First-principles data

- In₃As₂Sb (No. 164), +2.4% [0001] uniaxial strain, lateral dimensions fixed: r2SCAN mean distance to the nearest neighbour 2.877 Å, shortest distance from Sb to its first shell of neighbours 3.128 Å, longest distance from Sb to its first shell of neighbours 3.128 Å
- Ni₂HfSi (No. 51): MACE-MPA-0 (machine-learned potential) volume 13.6 Å³ per atom
- VNbGe₂ (No. 187), 5 GPa: v2-sregTM magnetic moment 0.45 μB per atom
- BeHg₄Te₅ (No. 82), +2.4% (001) biaxial strain: PBEsol volume 32.0 Å³ per atom
- Ti4VIn3 (I4/mmm): PBEsol+SOC density of states within about 0.2 eV of the Fermi level 0.635 states/eV per atom
- ordered MnAl₀.₅Ga₀.₅ (No. 123): HISS calculated band gap 0.00 eV
- C₁₀H₈BCl₂N₂ (No. 2): LDA (remark: doubtful: the gap is so narrow that the bands may be crossed or inverted) calculated smallest direct gap 0.174 eV
- Rb₂CaMgSb₂ (No. 115), under uniaxial strain of -1% in the [001] direction: HSE06 (remark: doubtful) hole mass (harmonic mean over directions) 0.804 m_e
- BaLa₂FeS₅ (No. 140), magnetic ordering: ferromagnetic: r2SCAN magnetic moment 0.44 μB per atom
- BaCoC₂O₆ (No. 166): PBEsol calculated band gap 0.00 eV
- Li₂BaSiSTeSe₂ (No. 8): AM05 formation energy -1.22 eV per atom
- ordered ScSe₀.₂S₀.₈ (No. 71), under uniaxial strain of -1.5% in the [100] direction: LDA calculated band gap 0.00 eV